Computed values

HSE06 with spin–orbit coupling gives Ag2CdSiTeS3 in Cm a Seebeck coefficient S (undoped, DOS scattering, 900 K) of -825 uV/K.
r2SCAN with spin–orbit coupling predicts that conduction-band electrons in Ho-Cu-Pb compound HoCuPb in P63mc (remark: The undoped crystal's own electrons and holes change the coefficient by 10 μV/K or more up to 10²¹ per cm³ at 300 K, up to 10²¹ at 600 K and up to 10²¹ at 900 K, and the second set's often at heavier doping and lower temperature too. Those values hang on the overlap, and on giving electrons and holes the same relaxation time. r2SCAN can close a real gap. In the DFT code and without spin-orbit coupling, HSE06 gives these bands no gap) has a Seebeck coefficient S at T = 900 K and doping concentration 1e+18 cm⁻³ of -34 uV/K, a Seebeck coefficient S at T = 900 K and doping concentration 1e+19 cm⁻³ of -34 uV/K, a Seebeck coefficient S at T = 900 K and doping concentration 1e+20 cm⁻³ of -35 uV/K and a Seebeck coefficient S at T = 900 K and doping concentration 1e+21 cm⁻³ of -40 uV/K.